DFT results

At the HSE06 on r2SCAN geometries level, an O atom (bonded to 1 Ga and 3 Zn; 2.76 Å from the defect) at interstitial H (charge -1; as H on metal; nearest metals Zn at 1.6 Å, In at 1.9 Å, Zn at 2.9 Å, In at 3.1 Å and Ga at 3.2 Å) in amorphous InGaZnO4 (cooled at 270 K/ps) (remark: such values missed their lab check; a learned potential made the glass; usually not the lowest form at this charge) shows an electric quadrupole coupling constant C_Q of the O-17 nucleus of 3.33 MHz.